## amorphous In-Zn oxide (In:Zn = 5:1), In atom (with a share of the trapped electrons; neighbours O at 2.17, 2.24, 2.25 and 2.26 Å; nearest metal In at 2.86 Å; 1.8 Å from the defect) at an O vacancy with one H 2.1 Å away (charge -1; as H on metal; the missing O was bonded to 3 In; the metals nearest to the vacant site are In at 1.7 Å, In at 1.8 Å, In at 2.2 Å, In at 3.6 Å and In at 3.9 Å)
LAK on r2SCAN geometries results
remark: such values missed their lab check, which had only other elements; a learned potential made the glass; the structure isn't a minimum in HSE06; metals trap two of the electrons, and in HSE06 such forms are almost never as stable as charge +1; the sign means little, as η is near 1
indium-115 quadrupolar coupling C_Q: -187 MHz
η_Q: 0.97

## indium gallium oxide (amorphous, 3 In per 1 Ga), In atom (bonded to 6 O at 2.12 to 2.26 Å), defect-free quenched configuration #8
HSE06 on r2SCAN geometries results
remark: such values missed their lab check, which had only other elements; a learned potential made the glass
indium-115 quadrupolar coupling C_Q: 162 MHz

## indium gallium oxide (amorphous, 1 In per 1 Ga), In atom (neighbours O at 2.03, 2.04, 2.06 and 2.11 Å; nearest metal In at 3.24 Å; 2.44 Å from the defect) at an O vacancy (charge +2; the missing O was bonded to 1 In and 2 Ga; nearest metals In at 2.4 Å, Ga at 2.9 Å, In at 3.3 Å, Ga at 3.4 Å and Ga at 3.5 Å)
LAK on r2SCAN geometries results
remark: such values missed their lab check, which had only other elements; a learned potential made the glass; includes a lasting rearrangement of the glass
indium-115 quadrupolar coupling C_Q: -289 MHz
η_Q: 0.33

## amorphous In-Ga-Zn oxide (In:Ga:Zn = 4:1:1), In atom (bonded to 6 O; 3.29 Å from the defect) at an O vacancy with one H 4.1 Å away (charge -1; as H on metal; the missing O was bonded to 3 In and 1 Ga; the metals nearest to the vacant site are In at 1.6 Å, In at 1.7 Å, In at 2.5 Å, In at 3.3 Å and In at 3.4 Å)
HSE06 on r2SCAN geometries results
remark: such values missed their lab check, which had only other elements; a learned potential made the glass; it may ionize in a larger cell; metals trap two of the electrons, and in HSE06 such forms are almost never as stable as charge +1
indium-115 quadrupolar coupling C_Q: -242 MHz

## amorphous In2O3, In atom (bonded to 5 O at 2.03 to 2.34 Å), defect-free quenched configuration #5
HSE06 on r2SCAN geometries results
remark: such values missed their lab check, which had only other elements; a learned potential made the glass
indium-115 quadrupolar coupling C_Q: -276 MHz

## amorphous InGaZnO_x (In/Ga/Zn molar ratio 2/1/3), In atom (bonded to 6 O at 2.08 to 2.35 Å), defect-free quenched configuration #4
r2SCAN meta-GGA results
remark: such values missed their lab check, which had only other elements; a learned potential made the glass
indium-115 quadrupolar coupling C_Q: 278 MHz
η_Q: 0.32

## amorphous InGaZnO_x (In/Ga/Zn molar ratio 3/1/1), In atom (bonded to 6 O; 3.88 Å from the defect) at an O vacancy with one H 3.9 Å away (charge +1; as H on metal; the missing O was bonded to 1 In and 3 Zn; the metals nearest to the vacant site are Zn at 2.0 Å, Zn at 2.1 Å, Zn at 2.4 Å, In at 2.5 Å and In at 3.0 Å)
LAK on r2SCAN geometries results
remark: such values missed their lab check, which had only other elements; a learned potential made the glass; the sign means little, as η is near 1
indium-115 quadrupolar coupling C_Q: -179 MHz

## indium zinc oxide (amorphous, 1 In per 5 Zn), In atom (bonded to 6 O at 2.09 to 2.31 Å), defect-free quenched configuration #5
HSE06 on r2SCAN geometries results
remark: such values missed their lab check, which had only other elements; a learned potential made the glass
indium-115 quadrupolar coupling C_Q: 203 MHz

## amorphous InGaZnO_x (In/Ga/Zn molar ratio 1/4/1), In atom (bonded to 6 O; 2.67 Å from the defect) at interstitial H (charge +1; as a hydroxyl; nearest metals Ga at 2.3 Å, Ga at 2.6 Å, In at 2.7 Å, Zn at 3.0 Å and Ga at 3.2 Å)
LAK on r2SCAN geometries results
remark: such values missed their lab check, which had only other elements; a learned potential made the glass
indium-115 quadrupolar coupling C_Q: 155 MHz

## indium zinc oxide (amorphous, 2 In per 1 Zn), In atom (with a share of the trapped electrons; neighbours O at 2.10, 2.12, 2.15 and 2.16 Å; nearest metal In at 2.80 Å; 2.28 Å from the defect) at an O vacancy (charge 0; the missing O was bonded to 3 In; nearest metals In at 1.7 Å, In at 2.3 Å, In at 2.5 Å, In at 3.0 Å and In at 3.2 Å)
HSE06 on r2SCAN geometries results
remark: such values missed their lab check, which had only other elements; a learned potential made the glass; the structure isn't a minimum in HSE06; the sign means little, as η is near 1
indium-115 quadrupolar coupling C_Q: -103 MHz
η_Q: 0.93

## indium zinc oxide (amorphous, 1 In per 2 Zn), In atom (with a share of the trapped electrons; neighbours O at 2.18, 2.18 and 2.24 Å; nearest metal Zn at 2.56 Å; 1.91 Å from the defect) at an O vacancy holding one H (charge -1; as H on metal; the missing O was bonded to 2 In and 2 Zn; nearest metals Zn at 1.9 Å, In at 1.9 Å, Zn at 2.4 Å, In at 2.6 Å and Zn at 3.0 Å)
r2SCAN meta-GGA results
remark: such values missed their lab check, which had only other elements; a learned potential made the glass; it may ionize in a larger cell; metals trap two of the electrons, and in HSE06 such forms are almost never as stable as charge +1
indium-115 quadrupolar coupling C_Q: 418 MHz
η_Q: 0.50

## amorphous InGaZnO_x (In/Ga/Zn molar ratio 3/2/1), In atom (bonded to 6 O at 2.06 to 2.41 Å), defect-free quenched configuration #8
r2SCAN meta-GGA results
remark: such values missed their lab check, which had only other elements; a learned potential made the glass
indium-115 quadrupolar coupling C_Q: -249 MHz
η_Q: 0.45